[HSE06 ΔSCF on r2SCAN geometries] tetragonal SnO, substitutional potassium impurity at the tin site (KSn), charge -1, atom: Sn with 4 O at 2.15 to 2.30 Å, 3.7 Å from the defect (remark: such values missed their lab check, which had only other elements): Sn 3d BE shift vs. pristine crystal = -0.39 eV